Cu(111) (clean surface), reaction HfCp2Me2 → Hf(C5H5)2Me* + Me* (HfCp2Me2 = bis(cyclopentadienyl)dimethylhafnium), 0.88 nm² periodic slab model by r2SCAN+rVV10 (remark: this method missed its lab check on barriers; an approximate top, which may be no true saddle; an unconfirmed saddle) → activation energy from the adsorbed state 0.57 eV, saddle-point energy relative to the isolated reactants -0.36 eV
amorphous SiO2 with 4.1 OH per nm², reaction O-H* + TiBr4 → O-TiBr3* + HBr at a full inhibitor layer of (dimethylamino)trimethylsilane (bound by SiMe3(NMe2) + H* → SiC3H9* + C2H7N; 2.8 per nm²), less one molecule per cell,, 1.45 nm² cell by HSE06-D3(BJ)//r2SCAN+rVV10 (remark: not checked against measurements; one patch of a glass that a learned potential made; the slab has a lower form) → saddle-point energy relative to the isolated reactants 0.14 eV, activation energy from the adsorbed state 0.87 eV, inhibitor-induced shift in transition-state energy (inhibited minus uninhibited surface, each at its best site) 0.48 eV, E(adsorbed products) − E(separated reactants) -0.33 eV, energy of the separated products relative to the separated reactants 0.03 eV
amorphous HfO2 surface with an OH density of 6.7 nm⁻², reaction O-H* + Y(MeCp)3 → O-Y(MeCp)2* + MeCpH (Y(MeCp)3 = tris(methylcyclopentadienyl)yttrium), 1.19 nm² supercell, gas pressure 10 Pa by transition-state theory on r2SCAN+rVV10 (remark: this method missed its lab check on sticking probabilities; a lower path may exist; one patch of a glass that a learned potential made) → lg(k_rev/s⁻¹), T = 250 °C 10.3, log10 of the reaction probability per impingement at T = 250 °C 0.0
W(110) (clean surface), reaction MoO2Br2 → MoO2Br* + Br* at a full inhibitor layer of bis(dimethylamino)dimethylsilane (bound by SiMe2(NMe2)2 → SiC4H12N* + C2H6N*; 1.3 per nm²), less one molecule per cell,, 1.48 nm² supercell, gas pressure 10 Pa by transition-state theory on rev-vdW-DF2//r2SCAN+rVV10 (remark: not checked against measurements; an unconfirmed saddle; other bonds change too; with estimated vibrations) → log₁₀ of the net reaction rate per surface site (s⁻¹) at 250 °C, side reactions ignored 4.1, log₁₀ of the net reaction rate per surface site (s⁻¹) at 400 °C, side reactions ignored 4.1, log₁₀ of the net reaction rate per surface site (s⁻¹) at 550 °C, side reactions ignored 3.9
Co(0001) (clean surface), reaction CoCp2 → C10H9Co* + H* (by C-H scission; CoCp2 = bis(cyclopentadienyl)cobalt) at a full inhibitor layer of acetic acid (bound by AcOH → C2H3O2* + ½ H2; 6.8 per nm²), 1.47 nm² periodic slab model by r2SCAN+rVV10 (remark: an unconfirmed saddle; the inhibitors move aside, over an unknown barrier) → TS bond length of the reacting C–H pair 1.72 angstrom, TS bond length of the reacting H–Co pair 1.49 angstrom, TS bond length of the reacting C–Co pair 1.91 angstrom
OH/H-terminated Si(100)-(2×1) (one of each per dimer, all OH on the same side of the dimer row), HfCl4 adsorbed on a full inhibitor layer of (dimethylamino)trimethylsilane (bound by SiMe3(NMe2) + H* → SiC3H9* + C2H7N; 3.4 per nm²), less one molecule per cell,, 1.18 nm² periodic slab model by transition-state theory on ωB97M-V//r2SCAN+rVV10 (remark: not checked against measurements; with estimated vibrations) → k_B T² d ln k_des/dT for molecular desorption at 250 °C 1.20 eV, log10 of the first-order rate constant for molecular desorption in s⁻¹ at 150 °C 3.9, log10 of the first-order rate constant for molecular desorption in s⁻¹ at 250 °C 6.6, log10 of the first-order rate constant for molecular desorption in s⁻¹ at 350 °C 8.5
AlN(0001), with NH2 on three in four of the top Al atoms and NH3 on the rest, carrying the product of RuCpEt(CO)2 → Ru(C5H5)Et(CO)* + CO, reaction Ru(C5H5)Et(CO)* + H2 → Ru(C5H5)Et(CO)(H2) (which leaves the surface, with the co-reactant's H-H bond parted), 1.00 nm² supercell, gas pressure 10 Pa by transition-state theory on ωB97M-V//r2SCAN+rVV10 (remark: not checked against measurements; the polar slab has an unscreened field; the precursor's own reaction is doubtful) → log k (base 10, k in s⁻¹) for the surface reaction from the adsorbed state at 250 °C 5.8
hydroxylated rutile SnO2(110), with 4.7 terminal OH and 4.7 bridging OH per nm², MoCl5 adsorbed, 1.29 nm² periodic slab model by r2SCAN+rVV10 (remark: includes a surface proton's move; sensitive to the slab's thickness) → shortest distance from the molecule's Mo to the surface's O 1.79 angstrom, shortest distance from the molecule's Cl to the surface's H 1.93 angstrom, maximum relative elongation of the molecule's Mo–Cl bonds on adsorption 10 %, Bader net charge of the adsorbate -0.47 e